When a Ge vacancy near the SiO2/Si0.75Ge0.25(001) interface (Si0.75Ge0.25 strained to Si) (7.7 Å into the Si0.75Ge0.25 from interface 1, at a site bonded to 1 Ge + 3 Si) is calculated with r²SCAN (remark: one site in one model; one charge is only metastable; the same calculation in HSE06 missed its lab check), the (+1/0) charge transition level above the VBM of Si0.75Ge0.25 is -0.15 eV.